surface reaction MoO2Cl2_ads → MoOCl2_ads + O_ads on Mo(321) with 10.8 × 10¹⁴ cm⁻² of preadsorbed H, slab area 1.11 × 10⁻¹⁴ cm² per cell by rev-vdW-DF2 (remark: the layer rearranges into a higher form than its reference, and a lower one may exist) => Mo-O distance in the transition state (breaking bond) 2.44 Å, magnitude of the transition state's imaginary frequency (rigid slab) 128 cm-1, net Bader charge on the adsorbate in the transition state -2.31 e, zero-point correction to the forward barrier -0.03 eV